Simulation summary

a free-standing (010) film of 6 cation layers cut from antipolar orthorhombic (Pbca) ZrO2, indexed on a 10.1 × 5.3 × 5.1 Å cell, bare; r2SCAN+rVV10 (remark: not checked against measurements; the k-mesh can miss a band edge); E_vac − E_CBM(bulk) averaged over both faces 4.58 eV
a free-standing (011) film of 8 cation layers cut from polar orthorhombic (Pca21) HfO2, polar axis c, with 1 × (Cl⁻ added on the positive face and H⁺ added on the negative face) per 37 Å² cell; one-shot HSE06 on r2SCAN+rVV10 orbitals and geometries (remark: not checked against measurements; sensitive to the arrangement of H; the k-mesh can miss a band edge); E_vac − E_CBM(bulk) at the positive polar face 3.38 eV; bulk-based EA of the negatively polarized surface 0.66 eV
free-standing Hf0.5Zr0.5O2 slab (parent phase: tetragonal P42/nmc, orientation: (100), cation layers: 12), indexing cell: 3.6 × 3.6 × 5.2 Å, cation order: alternating Hf/Zr planes, adsorbates: none; r2SCAN+rVV10 (remark: not checked against measurements; it may have no barrier to the lower form; only metastable; the k-mesh can miss a band edge); electron affinity χ referenced to the bulk CBM on the side with the higher vacuum level 2.24 eV; electron affinity from the bulk CBM at the surface with the lower vacuum level 1.40 eV